Computed values

r²SCAN + harmonic transition-state theory predicts that a Si-centred dangling bond with mixed Si₂Ge back-bonding near SiO<sub>2</sub> on Si-strained Si<sub>0.75</sub>Ge<sub>0.25</sub>(110) (0.8 Å into the Si0.75Ge0.25 from interface 2, total charge +1, reaction: Si-H + H in a bond of the channel → bare Si + H2) (remark: one path at one site in one model; the reactants have a lower arrangement; only H's modes are counted; no tunnelling; the same calculation in HSE06 missed its lab check) has a forward kinetic isotope effect, k<sub>H</sub>/k<sub>D</sub>, at 125 °C of 2.2 and a forward kinetic isotope effect, k<sub>H</sub>/k<sub>D</sub>, at 400 °C of 1.7.